First-principles data

crystal & symmetry & system & theory & remark & quadrupole coupling eQVzz/h of ⁹⁹Tc [MHz] \\
\hline
InGaZnO4 & P2/m & Tc on Ga's site, Ga and Zn ordered in rows, charge +3, spin 1/2, about Cs symmetry, nucleus: Tc with 5 O at 1.76 to 2.11 Å, part of the defect and with the most spin & PBEsol on HSE06 geometries & not checked against measurements & 34.3 \\